compound & system & theory & remark & result \\
\hline
gaseous Co(SiH3)(CO)4⁻ & doublet, anion of: tetracarbonyl(silyl)cobalt & ωB97X-D3(BJ) & - & cobalt–silicon distance 2.291 Å; distance from the Co centre to the nearest ligand C atom 1.762 Å; longest Co(center)–C(ligand) distance 2.035 Å; smallest C–Co–C bond angle 91 deg; θ$_{max}$(C–Co–C) 120 deg; minimum bond angle θ(C–Co–Si) 86 deg \\
bare Mo(110) surface & reaction C6H6 → C6H5* + H* (by C-H scission), supercell area 1.12 nm², p$_{gas}$ = 10 Pa & transition-state theory on rev-vdW-DF2//r2SCAN+rVV10 & this method missed its lab check on sticking probabilities; assumes that the H is carried off & log10 of the net turnover frequency in s⁻¹ at 150 °C, neglecting competing reactions 4.3; log10 of the net turnover frequency in s⁻¹ at 250 °C, neglecting competing reactions 4.4; log10 of the net turnover frequency in s⁻¹ at 350 °C, neglecting competing reactions 4.4; log10 of the net turnover frequency in s⁻¹ at 450 °C, neglecting competing reactions 4.3 \\
AlN, layered hexagonal, buckling suppressed by constraint, Ge dopant on 18.8% and compensating V$_{cation}$ on 6.25% of cation sites & fully relaxed, single Al$_{36}$Ge$_9$N$_{48}$ SQS & HSE06 on r2SCAN+rVV10 geometries & not checked against measurements & energy relative to the wurtzite phase 223.4 meV per formula unit \\
amorphous InGaZnO4 (cooled at 3 K/ps) & O atom (bonded to 3 In and 1 Zn at 1.94 to 2.39 Å), defect-free, quenched sample 7 & r2SCAN with semicore states & such values missed their lab check; a learned potential made the glass & ¹⁷O quadrupole coupling C_Q (eQV_zz/h) 2.33 MHz \\